DFT results

scheelite LuNbO4 in I41/a, +0.5% biaxial strain in the (001) plane; PBEsol; static ε_r: 23 [expt.: unstrained LuNbO4 (C2/c): static permittivity = 17.4 (ceramic, microwave frequency (GHz))]
NaLiS in P42/mmc; PBEsol; static ε_r: 13
Y2CN2O2 in #164, shear strain of +4.5% between the [11-20] and [1-100] directions; PBEsol; static ε_r: 12
Sr2Ca2SbBiO in #107; r²SCAN (remark: doubtful: two programs disagree under PBEsol); static ε_r: 19
Cd4Zn3S7 in #160; PBEsol (remark: doubtful); static ε_r: 10
FrKBr2 in #166; r²SCAN; static ε_r: 5
CaZn2PI3 in #6; PBEsol; static ε_r: 10
ZnSnSeO6 in P312; r²SCAN; static ε_r: 16